DFT-HSE06 predicts that Fe2AuPdNi4 [#123] (remark: doubtful: it includes the strain energy of another functional's geometry) has a formation energy of -0.17 eV per atom.
optB86b-vdW predicts that Pd5Sn2 [#123] has a formation energy of -0.48 eV per atom.
MS-PBEl gives ReNi7 [#225] (remark: doubtful) a formation energy of 0.10 eV per atom.
MS0 gives VNi6Si [#123] (remark: doubtful: it includes the strain energy of another functional's geometry) a formation energy of -0.29 eV per atom.